First-principles data

SiH2I2 on tetragonal MoSi2(112) with Si termination by rev-vdW-DF2 (remark: this method missed its lab check on binding energies) → harmonic Gibbs free energy of adsorption at 10 Pa and 200 °C 0.65 eV, harmonic Gibbs free energy of adsorption at 10 Pa and 300 °C 0.91 eV, harmonic Gibbs free energy of adsorption at 10 Pa and 400 °C 1.16 eV
Ni(Me-amd)2 adsorbed on Ni/Si-terminated NiSi(111), Me-amd: N,N'-dimethylacetamidinate by r²SCAN+rVV10//rev-vdW-DF2 (remark: the same calculation in rev-vdW-DF2 missed its lab check on binding energies) → harmonic Gibbs free energy of adsorption at 10 Pa and 200 °C -3.48 eV, harmonic Gibbs free energy of adsorption at 10 Pa and 300 °C -3.11 eV, harmonic Gibbs free energy of adsorption at 10 Pa and 400 °C -2.74 eV
cyclo[C(CH3)(SiH3)CHCHCHCH] adsorbed on Sc/Si-terminated ScSi(010) (axes c < a < b) by optB88-vdW//rev-vdW-DF2 (remark: the same calculation in rev-vdW-DF2 missed its lab check on binding energies; the program warned about an electronic state) → harmonic Gibbs free energy of adsorption at 10 Pa and 200 °C -0.82 eV, harmonic Gibbs free energy of adsorption at 10 Pa and 300 °C -0.53 eV, harmonic Gibbs free energy of adsorption at 10 Pa and 400 °C -0.24 eV
CH3CHCHC(CH3)O adsorbed on NiAl(110) exposing both Al and Ni atoms by rev-vdW-DF2 (remark: this method missed its lab check on binding energies) → harmonic Gibbs free energy of adsorption at 10 Pa and 200 °C 0.15 eV, harmonic Gibbs free energy of adsorption at 10 Pa and 300 °C 0.45 eV, harmonic Gibbs free energy of adsorption at 10 Pa and 400 °C 0.76 eV
cyclo[C(CH2CH3)CH2CH2CH2CH](ads) on Ir(111) by optB88-vdW//rev-vdW-DF2 (remark: the same calculation in rev-vdW-DF2 missed its lab check on binding energies) → harmonic Gibbs free energy of adsorption at 10 Pa and 200 °C -0.09 eV, harmonic Gibbs free energy of adsorption at 10 Pa and 300 °C 0.20 eV, harmonic Gibbs free energy of adsorption at 10 Pa and 400 °C 0.50 eV
CH3NCH2 adsorbed on Rh(111) by rev-vdW-DF2 (remark: this method missed its lab check on binding energies) → harmonic Gibbs free energy of adsorption at 10 Pa and 200 °C -0.40 eV, harmonic Gibbs free energy of adsorption at 10 Pa and 300 °C -0.13 eV, harmonic Gibbs free energy of adsorption at 10 Pa and 400 °C 0.15 eV
Al(Me-amd)I2 adsorbed on Al/Co-terminated CoAl(110), Me-amd: N,N'-dimethylacetamidinate by RPBE//rev-vdW-DF2 (remark: the same calculation in rev-vdW-DF2 missed its lab check on binding energies; an adsorbate has partly split) → harmonic Gibbs free energy of adsorption at 10 Pa and 200 °C -0.27 eV, harmonic Gibbs free energy of adsorption at 10 Pa and 300 °C 0.02 eV, harmonic Gibbs free energy of adsorption at 10 Pa and 400 °C 0.31 eV
AlH3(N(CH3)3) on Co(0001) by rev-vdW-DF2 (remark: this method missed its lab check on binding energies) → harmonic Gibbs free energy of adsorption at 10 Pa and 200 °C -1.60 eV, harmonic Gibbs free energy of adsorption at 10 Pa and 300 °C -1.34 eV, harmonic Gibbs free energy of adsorption at 10 Pa and 400 °C -1.08 eV
CH4/RuSi(110) (CsCl-type, Ru/Si-terminated) by optB88-vdW//rev-vdW-DF2 (remark: the same calculation in rev-vdW-DF2 missed its lab check on binding energies) → harmonic Gibbs free energy of adsorption at 10 Pa and 200 °C 0.63 eV, harmonic Gibbs free energy of adsorption at 10 Pa and 300 °C 0.78 eV, harmonic Gibbs free energy of adsorption at 10 Pa and 400 °C 0.93 eV
BH2N(C(CH3)(NCH3))(CH3)(ads) on Ru(10-11) by rev-vdW-DF2 (remark: this method missed its lab check on binding energies) → harmonic Gibbs free energy of adsorption at 10 Pa and 200 °C -2.26 eV, harmonic Gibbs free energy of adsorption at 10 Pa and 300 °C -1.93 eV, harmonic Gibbs free energy of adsorption at 10 Pa and 400 °C -1.60 eV
SiH3Cl adsorbed on Si-terminated C54-TiSi2(111) by r²SCAN+rVV10//rev-vdW-DF2 (remark: the same calculation in rev-vdW-DF2 missed its lab check on binding energies; a pose with a barely broken bond is lower; some starts fell apart, so it may be short-lived) → harmonic Gibbs free energy of adsorption at 10 Pa and 200 °C 0.78 eV, harmonic Gibbs free energy of adsorption at 10 Pa and 300 °C 0.99 eV, harmonic Gibbs free energy of adsorption at 10 Pa and 400 °C 1.19 eV
CH3CHCH2 adsorbate on Ni(111) by rev-vdW-DF2 (remark: this method missed its lab check on binding energies) → harmonic Gibbs free energy of adsorption at 10 Pa and 200 °C 0.16 eV, harmonic Gibbs free energy of adsorption at 10 Pa and 300 °C 0.42 eV, harmonic Gibbs free energy of adsorption at 10 Pa and 400 °C 0.68 eV
CH3NCHC(CH2)OH adsorbed on Ni-terminated δ-Ni2Si(100) (axes b < a < c) by optB88-vdW//rev-vdW-DF2 (remark: the same calculation in rev-vdW-DF2 missed its lab check on binding energies) → harmonic Gibbs free energy of adsorption at 10 Pa and 200 °C -0.63 eV, harmonic Gibbs free energy of adsorption at 10 Pa and 300 °C -0.35 eV, harmonic Gibbs free energy of adsorption at 10 Pa and 400 °C -0.07 eV
MoOBr4 adsorbate on Mo(110) by rev-vdW-DF2 (remark: this method missed its lab check on binding energies; some starts fell apart, so it may be short-lived) → harmonic Gibbs free energy of adsorption at 10 Pa and 200 °C -5.13 eV, harmonic Gibbs free energy of adsorption at 10 Pa and 300 °C -4.85 eV, harmonic Gibbs free energy of adsorption at 10 Pa and 400 °C -4.57 eV
WCl6 adsorbed on Si-terminated tetragonal WSi2(112) by optB88-vdW//rev-vdW-DF2 (remark: the same calculation in rev-vdW-DF2 missed its lab check on binding energies; some starts fell apart, so it may be short-lived) → harmonic Gibbs free energy of adsorption at 10 Pa and 200 °C -1.20 eV, harmonic Gibbs free energy of adsorption at 10 Pa and 300 °C -0.96 eV, harmonic Gibbs free energy of adsorption at 10 Pa and 400 °C -0.73 eV
adsorbed SiF4 on the Si-terminated (011) facet of IrSi (axes chosen so that b < a < c) by rev-vdW-DF2 (remark: this method missed its lab check on binding energies) → harmonic Gibbs free energy of adsorption at 10 Pa and 200 °C 0.83 eV, harmonic Gibbs free energy of adsorption at 10 Pa and 300 °C 1.04 eV, harmonic Gibbs free energy of adsorption at 10 Pa and 400 °C 1.25 eV